According to r2SCAN, GaInPSb (I2_12_12_1) has an enthalpy of formation of -0.3 eV atom⁻¹.
According to HSE06, AgCdIrH6 (F-43m) has a mean atomic volume of 9 Å3/atom.
According to r²SCAN+rVV10, WSnPtS6 (Cm) (remark: without LO-TO splitting) has a highest Γ-point phonon frequency of 373 cm^-1.
At the HSE03+SOC level, IrNiGeSi (Pmn2_1) shows a theoretical band gap of 0.0 eV.
At the HSE06+BSE level, RbLiSnCl6 (P312) ((0001) in-plane biaxial strain of -1.6%) shows a ground-state direct-exciton binding energy of 1.940 eV and a lowest bright exciton energy of 3.020 eV.
According to LDA, MgCd2S2Te (P3m1) ((0001) in-plane biaxial strain of +1.5%) has a theoretical smallest valence-to-conduction band gap at the same k-point of 0.173 eV.
According to PBEsol, RbNaPtH2 (R3m) has a static dielectric constant ε0 of 8.
According to r2SCAN, Cu2TlAlSe3S (P1) has a maximum zone-centre vibrational frequency of the computational cell of 397.8 cm^-1 and an excess enthalpy over a mechanical mixture of I-4 Cu2TlAlSe4 and I-4 Cu2TlAlS4 of 1.980 meV/atom.
According to r2SCAN, TaZrCGe (P-6m2) has a mass density of 9.731 g/cm^3, a mean NN distance of 2.380 Å, a lattice parameter along the a axis of 3.277 Å, a lattice parameter c of 13.09 Å and a ⟨dNN⟩ (Ta site, 3-fold coordination) of 2.216 Å.
According to r2SCAN, Cs4TlI5 (I4) has an enthalpy of formation of -1.7 eV atom⁻¹.
Measurements on HfSi2 (Cmcm) at ambient pressure find a band gap of 0 eV (metallic, no gap). At the PBEsol level, C49 HfSi2 (Cmcm) (at 4 GPa) shows a theoretical band gap of 0.0 eV.
According to r2SCAN, Ca3HfZr2Sb6 (Cm) has an average nearest-neighbor distance around Zr (CN = 6) of 2.950 Å and an average nearest-neighbor distance around Hf (CN = 6) of 2.929 Å.